{"compound": "ZnSiAs2", "space_group": "R3m", "system": "Ga substituting for Zn, 14.3% Ga", "method": "GGA-PBE", "DOS within ~0.4 eV of EF [states/eV per atom]": 0.175}